LDA run on TiO2 in the rutile structure with La on 2 of the Ti sites and 1 O site left vacant in 8 formula units, lowest-energy configuration found, relaxed to zero stress, space group P1, parent rutile axes with a ≤ b (remark: not checked against measurements; the rutile cell is probably only metastable; the rutile cell is partly reconstructed; undoped rutile TiO2 comes out much too soft; includes local shifts around the defects) finished: mean polar displacement Δ_Ti along a = 0.033 Å, avg. Ti polar shift ∥ b = 0.023 Å, site-averaged Ti polar displacement δc = 0.047 Å, polarization estimated from nominal ionic charges = 7.9 μC cm⁻²
LDA run on anatase TiO2 with 1 S for O in 8 formula units, stress-free, space group Cm, the ideal anatase cell's axes a ≤ b (remark: not checked against measurements; functionals give different space groups; includes local shifts around the defects) finished: mean polar displacement Δ_Ti along a = 0.076 Å, avg. Ti polar shift ∥ b = 0.000 Å, site-averaged Ti polar displacement δc = 0.003 Å
r2SCAN+rVV10 run on rutile TiO2 with 4 Ti replaced by Te in a supercell of 8 formula units, one quasi-random supercell, fully relaxed lattice, P1 symmetry, parent rutile axes a ≤ b (remark: not checked against measurements; functionals give different forms of the rutile cell; undoped rutile TiO2 comes out much too soft; includes local shifts around the defects) finished: mean polar displacement Δ_Ti along a = 0.107 Å, avg. Ti polar shift ∥ b = 0.134 Å, site-averaged Ti polar displacement δc = 0.197 Å
r2SCAN+rVV10 run on perovskite SrTiO3 with 1 Ga substituting for Ti and 1 H interstitial per 8 formula units, configuration: lowest-energy found, stress: none, space group: Pm, axes: pseudocubic (a ≤ b ≤ c) (remark: not checked against measurements; functionals disagree on whether it's polar; its symmetry isn't settled; omits the quantum motion that keeps real SrTiO3 non-polar; includes local shifts around the defects) finished: mean polar displacement Δ_Ti along a = 0.014 Å, avg. Ti polar shift ∥ b = 0.080 Å, site-averaged Ti polar displacement δc = 0.000 Å
r2SCAN+rVV10 run on Ca-substituted perovskite SrTiO3 (4 Ca on Sr sites per 8 formula units), one quasi-random cell, (001) film at -2% biaxial strain, space group P42mc, pseudocubic axes a ≤ b (remark: not checked against measurements; the perovskite cell's tilts and polarity may come from its cation order; for one orientation of the dopants; omits the quantum motion that keeps real SrTiO3 non-polar; includes local shifts around the defects) finished: mean polar displacement Δ_Ti along a = 0.000 Å, avg. Ti polar shift ∥ b = 0.000 Å, site-averaged Ti polar displacement δc = 0.219 Å
PBEsol run on Al-doped rutile TiO2 with 1 Al replacing Ti and 1 interstitial H per 8 formula units, lowest-energy ordering identified, epitaxial (110) film strained biaxially by +2%, P1, parent rutile axes with a ≤ b (remark: not checked against measurements; undoped rutile TiO2 comes out much too soft; includes local shifts around the defects) finished: mean polar displacement Δ_Ti along a = 0.039 Å, avg. Ti polar shift ∥ b = 0.044 Å, site-averaged Ti polar displacement δc = 0.106 Å
PBEsol run on rutile TiO2 with 1 Ti replaced by Ge in a supercell of 8 formula units, (110) film coherently strained to RuO2, space group Cm, axes of the ideal rutile cell with a ≤ b (remark: not checked against measurements; for one orientation of the dopants; undoped rutile TiO2 comes out much too soft; includes local shifts around the defects) finished: mean polar displacement Δ_Ti along a = 0.008 Å, avg. Ti polar shift ∥ b = 0.008 Å, site-averaged Ti polar displacement δc = 0.050 Å
PBEsol run on TiO2 in the rutile structure with Ga on 2 of the Ti sites and 1 O site left vacant in 8 formula units, most stable configuration found, (101)-oriented film pseudomorphic on IrO2, P1 symmetry, axes of the ideal rutile cell (remark: not checked against measurements; for one orientation of the dopants; undoped rutile TiO2 comes out much too soft; includes local shifts around the defects) finished: mean polar displacement Δ_Ti along a = 0.046 Å, avg. Ti polar shift ∥ b = 0.066 Å, site-averaged Ti polar displacement δc = 0.071 Å, polarization estimated from nominal ionic charges = 11.9 μC cm⁻²
PBEsol run on rutile TiO2 with 1 Hf for Ti in 8 formula units, (001) film at +2% biaxial strain, space group P1, the ideal rutile cell's axes a ≤ b (remark: not checked against measurements; functionals disagree on how polar it is; undoped rutile TiO2 comes out much too soft; includes local shifts around the defects) finished: mean polar displacement Δ_Ti along a = 0.040 Å, avg. Ti polar shift ∥ b = 0.022 Å, site-averaged Ti polar displacement δc = 0.001 Å
r2SCAN+rVV10 run on perovskite BaTiO3 with 1 V_Ti + 2 V_O per 8 f.u., most stable configuration found, fully relaxed, monoclinic Cm, pseudocubic a ≤ b ≤ c (remark: not checked against measurements; includes local shifts around the defects) finished: mean polar displacement Δ_Ti along a = 0.054 Å, avg. Ti polar shift ∥ b = 0.054 Å, site-averaged Ti polar displacement δc = 0.094 Å
PBEsol run on perovskite CaTiO3 with 1 Ca for Ti and 1 O vacancy in 8 formula units, lowest arrangement found, stress-free, space group P1, pseudocubic axes a ≤ b ≤ c (remark: not checked against measurements; includes local shifts around the defects) finished: mean polar displacement Δ_Ti along a = 0.000 Å, avg. Ti polar shift ∥ b = 0.067 Å, site-averaged Ti polar displacement δc = 0.027 Å
PBEsol run on anatase-type TiO2 doped with 2 Ti-site P and 2 O-site N per 8 formula units, lowest-energy config. found, stress σ = 0, s.g. P21, ideal anatase axes a ≤ b (remark: not checked against measurements; includes local shifts around the defects) finished: mean polar displacement Δ_Ti along a = 0.019 Å, avg. Ti polar shift ∥ b = 0.019 Å, site-averaged Ti polar displacement δc = 0.000 Å, polarization estimated from nominal ionic charges = 22.3 μC cm⁻²
PBEsol run on rutile-structured TiO2 with Ti-site co-substitution of 1 Y and 1 Ta per 8-f.u. supercell, most stable ordering identified (Cm), optimized at zero stress, undistorted rutile axes labeled so that a ≤ b (remark: not checked against measurements; undoped rutile TiO2 comes out much too soft; includes local shifts around the defects) finished: mean polar displacement Δ_Ti along a = 0.038 Å, avg. Ti polar shift ∥ b = 0.038 Å, site-averaged Ti polar displacement δc = 0.013 Å
PBEsol run on a (100) superlattice of rutile TiO2 and SnO2, 3 and 1 cation planes in turn, stress-free, space group P2, the ideal rutile cell's axes (remark: not checked against measurements; functionals disagree on whether it's polar; undoped rutile TiO2 comes out much too soft) finished: mean polar displacement Δ_Ti along a = 0.000 Å, avg. Ti polar shift ∥ b = 0.000 Å, site-averaged Ti polar displacement δc = 0.105 Å
r2SCAN+rVV10 run on Ba-substituted perovskite SrTiO3 (4 Ba on Sr sites per 8 formula units), one quasi-random cell, (001) film at -1% biaxial strain, space group P42mc, pseudocubic axes a ≤ b (remark: not checked against measurements; for one orientation of the dopants; omits the quantum motion that keeps real SrTiO3 non-polar; includes local shifts around the defects) finished: mean polar displacement Δ_Ti along a = 0.000 Å, avg. Ti polar shift ∥ b = 0.000 Å, site-averaged Ti polar displacement δc = 0.137 Å
LDA run on rutile TiO2 with 1 Mg for Ti and 1 O vacancy in 8 formula units, lowest arrangement found, (110) film at 0% biaxial strain, space group Cm, the ideal rutile cell's axes a ≤ b (remark: not checked against measurements; for one orientation of the dopants; undoped rutile TiO2 comes out much too soft; includes local shifts around the defects) finished: mean polar displacement Δ_Ti along a = 0.004 Å, avg. Ti polar shift ∥ b = 0.004 Å, site-averaged Ti polar displacement δc = 0.094 Å
LDA run on rutile TiO2 with 4 Ti replaced by Sn in a supercell of 8 formula units, single stress-free SQS cell, Cm, axes as in undistorted rutile, a ≤ b (remark: not checked against measurements; undoped rutile TiO2 comes out much too soft; includes local shifts around the defects) finished: mean polar displacement Δ_Ti along a = 0.037 Å, avg. Ti polar shift ∥ b = 0.037 Å, site-averaged Ti polar displacement δc = 0.007 Å
LDA run on rutile TiO2, (100) film clamped to the lattice of SnO2, space group Pnn2, the ideal rutile cell's axes (remark: not checked against measurements; undoped rutile TiO2 comes out much too soft) finished: mean polar displacement Δ_Ti along a = 0.000 Å, avg. Ti polar shift ∥ b = 0.000 Å, site-averaged Ti polar displacement δc = 0.286 Å
LDA run on rutile TiO2 with 1 Al for Ti and 1 interstitial H in 8 formula units, lowest arrangement found, (110) film clamped to the lattice of RuO2, space group P1, the ideal rutile cell's axes a ≤ b (remark: not checked against measurements; undoped rutile TiO2 comes out much too soft; includes local shifts around the defects) finished: mean polar displacement Δ_Ti along a = 0.020 Å, avg. Ti polar shift ∥ b = 0.025 Å, site-averaged Ti polar displacement δc = 0.116 Å
LDA run on SrTiO3-based perovskite alloy with 1 La on the Sr sublattice and 1 Al on the Ti sublattice per 8 formula units, single SQS, zero stress, space group P1, pseudocubic axes with a ≤ b ≤ c (remark: not checked against measurements; omits the quantum motion that keeps real SrTiO3 non-polar; includes local shifts around the defects) finished: mean polar displacement Δ_Ti along a = 0.001 Å, avg. Ti polar shift ∥ b = 0.005 Å, site-averaged Ti polar displacement δc = 0.004 Å
r2SCAN+rVV10 run on CaTiO3-based perovskite alloy with 1 La on the Ca sublattice and 1 Al on the Ti sublattice per 8 formula units, single SQS, zero stress, space group P1, pseudocubic axes with a ≤ b ≤ c (remark: not checked against measurements; includes local shifts around the defects) finished: mean polar displacement Δ_Ti along a = 0.001 Å, avg. Ti polar shift ∥ b = 0.004 Å, site-averaged Ti polar displacement δc = 0.014 Å
PBEsol run on rutile TiO2 with 2 Gd for Ti and 1 O vacancy in 8 formula units, lowest arrangement found, stress-free, space group Imm2, the ideal rutile cell's axes a ≤ b (remark: not checked against measurements; its symmetry isn't settled; undoped rutile TiO2 comes out much too soft; includes local shifts around the defects) finished: mean polar displacement Δ_Ti along a = 0.086 Å, avg. Ti polar shift ∥ b = 0.086 Å, site-averaged Ti polar displacement δc = 0.000 Å, polarization estimated from nominal ionic charges = 9.7 μC cm⁻²
LDA run on TiO2 in the rutile structure with Al on 2 of the Ti sites and 1 O site left vacant in 16 formula units, lowest-energy configuration found, (110) film epitaxially strained to MoO2, space group P1, axes of the ideal rutile cell with a ≤ b (remark: not checked against measurements; the rutile cell can't hold a distortion that may lower it; functionals disagree on whether it's polar; for one orientation of the dopants; undoped rutile TiO2 comes out much too soft; includes local shifts around the defects) finished: mean polar displacement Δ_Ti along a = 0.031 Å, avg. Ti polar shift ∥ b = 0.035 Å, site-averaged Ti polar displacement δc = 0.012 Å
LDA run on perovskite SrTiO3 with 1 Y and 1 Nb both substituting for Ti per 8 formula units, most stable configuration found, fully relaxed, P1 symmetry, pseudocubic a ≤ b ≤ c (remark: not checked against measurements; omits the quantum motion that keeps real SrTiO3 non-polar; includes local shifts around the defects) finished: mean polar displacement Δ_Ti along a = 0.109 Å, avg. Ti polar shift ∥ b = 0.074 Å, site-averaged Ti polar displacement δc = 0.082 Å
LDA run on anatase TiO2 supercell of 8 formula units with 1 Ti replaced by Ba and 2 H added interstitially, lowest-energy config. found, stress σ = 0, s.g. P1, ideal anatase axes a ≤ b (remark: not checked against measurements; includes local shifts around the defects) finished: mean polar displacement Δ_Ti along a = 0.004 Å, avg. Ti polar shift ∥ b = 0.029 Å, site-averaged Ti polar displacement δc = 0.027 Å, polarization estimated from nominal ionic charges = 9.1 μC cm⁻²
PBEsol run on rutile TiO2, (110) film strained 25% of the way to the lattice of RhO2, space group Ima2, the ideal rutile cell's axes a ≤ b (remark: not checked against measurements; its symmetry isn't settled; undoped rutile TiO2 comes out much too soft) finished: mean polar displacement Δ_Ti along a = 0.000 Å, avg. Ti polar shift ∥ b = 0.000 Å, site-averaged Ti polar displacement δc = 0.000 Å, polarization estimated from nominal ionic charges = 0.1 μC cm⁻²
r2SCAN+rVV10 run on Sn-substituted perovskite BaTiO3 (1 Sn on Ti sites per 8 formula units), R3m, stress-free, axes apc ≤ bpc ≤ cpc (remark: not checked against measurements; includes local shifts around the defects) finished: mean polar displacement Δ_Ti along a = 0.099 Å, avg. Ti polar shift ∥ b = 0.099 Å, site-averaged Ti polar displacement δc = 0.099 Å
PBEsol run on Ge-substituted perovskite SrTiO3 (1 Ge on Ti sites per 8 formula units), stress-free, space group R3, pseudocubic axes a ≤ b ≤ c (remark: not checked against measurements; functionals disagree on whether it's polar; its symmetry isn't settled; omits the quantum motion that keeps real SrTiO3 non-polar; includes local shifts around the defects) finished: mean polar displacement Δ_Ti along a = 0.011 Å, avg. Ti polar shift ∥ b = 0.011 Å, site-averaged Ti polar displacement δc = 0.011 Å
r2SCAN+rVV10 run on Al-doped rutile TiO2 with 1 Al replacing Ti and 1 interstitial Li per 8 formula units, lowest-energy configuration found, relaxed to zero stress, space group P1, parent rutile axes with a ≤ b (remark: not checked against measurements; undoped rutile TiO2 comes out much too soft; includes local shifts around the defects) finished: mean polar displacement Δ_Ti along a = 0.047 Å, avg. Ti polar shift ∥ b = 0.001 Å, site-averaged Ti polar displacement δc = 0.017 Å
PBEsol run on anatase cell of 12 TiO2 units in which gadolinium replaces 2 of the titanium atoms and 1 oxygen atom is missing, lowest-energy config. found, stress σ = 0, s.g. P1, ideal anatase axes a ≤ b (remark: not checked against measurements; the anatase cell is partly reconstructed; an anion lies between two sites, so this means little; includes local shifts around the defects) finished: mean polar displacement Δ_Ti along a = 0.042 Å, avg. Ti polar shift ∥ b = 0.058 Å, site-averaged Ti polar displacement δc = 0.105 Å
r2SCAN+rVV10 run on perovskite SrTiO3 with 1 Zn and 2 Nb both substituting for Ti per 4 formula units, most stable configuration found, fully relaxed, P1 symmetry, pseudocubic a ≤ b ≤ c (remark: not checked against measurements; omits the quantum motion that keeps real SrTiO3 non-polar; includes local shifts around the defects) finished: mean polar displacement Δ_Ti along a = 0.036 Å, avg. Ti polar shift ∥ b = 0.080 Å, site-averaged Ti polar displacement δc = 0.099 Å
r2SCAN+rVV10 run on TiO2 in the rutile structure with Sc on 2 of the Ti sites and 1 O site left vacant in 8 formula units, lowest arrangement found, (110) film clamped to the lattice of IrO2, space group Imm2, the ideal rutile cell's axes a ≤ b (remark: not checked against measurements; for one orientation of the dopants; undoped rutile TiO2 comes out much too soft; includes local shifts around the defects) finished: mean polar displacement Δ_Ti along a = 0.070 Å, avg. Ti polar shift ∥ b = 0.070 Å, site-averaged Ti polar displacement δc = 0.000 Å, polarization estimated from nominal ionic charges = 11.6 μC cm⁻²